Calculated properties

## interstitial hydrogen near the interface between amorphous Al2O3 and the underlying amorphous InGa3Zn2O8, amorphous Al2O3 layer, 1.9 Å away from interface 1, bonded to 1 oxygen when the charge is +1 and to 1 gallium when it is -1
HSE06 results
remark: one site in one model; one charge is only metastable; its depth differs with its charge; this method missed its lab check
Fermi level above the amorphous InGa3Zn2O8 VBM at which charge states +1 and -1 have equal formation energy: 3.52 eV
thermodynamic transition level (+1/-1), energy below the conduction band minimum of amorphous InGa3Zn2O8: -0.66 eV
Fermi level above the amorphous Al2O3 VBM at which charge states +1 and -1 have equal formation energy: 3.23 eV
thermodynamic transition level (+1/-1), energy below the conduction band minimum of amorphous Al2O3: 2.21 eV

## V_O near the a-HfO2/a-InGa3Zn2O8 interface, 1.4 Å deep in the a-InGa3Zn2O8 layer measured from interface 1, bonded to 2 Ga and 1 Hf
r2SCAN results
remark: one site in one model; one charge is only metastable; includes a wider rearrangement of the stack; not converged with the cell's size; a lower structure may be missing; the same calculation in HSE06 missed its lab check
Fermi level above the amorphous InGa3Zn2O8 VBM at which charge states +2 and +1 have equal formation energy: 3.26 eV